Computed values

Crystal; Case; Theory; Remark; Segregation energy from its most stable form, off the lattice sites beside an empty Cu site, in bulk CuAl2 (negative if bound) (most stable site) [eV]
S substituting for Cu at the (211) twin boundary in θ-CuAl2; one solute atom per 0.74 nm²; RPBE; "not checked against measurements; the solute relaxes over 1 Å off that site"; -0.46